Computed values

With r²SCAN, we obtain for ordered Sn0.125Ge0.25Si0.625 (R3m, rhombohedral) a lattice constant a of 3.985 Å, a lattice constant c of 39.14 Å, a mass per unit volume of 3.743 g/cm³ and a mean nearest-neighbour (NN) spacing of 2.396 Å.